First-principles data

L12 Ni3Ti | EAM (force field) | G_H 60.04 GPa | Hill-averaged Young's modulus 157.7 GPa | elastic modulus C11 183.9 GPa | elastic modulus C12 119.5 GPa | elastic modulus C44 91.00 GPa | Poisson's ratio (Hill) 0.314